We ran r²SCAN+rVV10 on an unsupported 8-cation-layer HfO<sub>2</sub> (201) slab cleaved from the antipolar Pbca phase (indexed on a 10.0 × 5.2 × 5.0 Å cell, with 3 H2O taken up on each face per 74 Å² cell) (remark: not checked against measurements) and found that its surface stress along the 5.21 Å cell edge (tensile positive) is -1.04 N/m, its surface stress f<sub>⊥</sub> (perpendicular to the 5.21 Å cell edge, positive for tension) is 1.34 N/m and its magnitude of the shear component of the surface stress along the 5.21 Å axis is 0.05 N/m.
When the reaction Si-O + HCl → Si-Cl + H-O of one molecule with one Si-O bond in amorphous SiO2 of ordinary density, built by bond switching (at one 1.62 Å bond picked as typical, with the attacked Si bonded to 4 O, and the leaving O to 2 Si at an angle of 127° to the bond) is calculated with r²SCAN on r²SCAN+rVV10 geometries (remark: barely checked against measurements; the glass is a bond-switching model; probably about 0.2 eV too low, to judge by coupled cluster on molecules; the highest of 2 saddles), the TS energy (relative to the isolated molecule and bare glass) is 2.19 eV and the activation energy relative to the molecule's lowest-energy state next to the bond is 2.26 eV.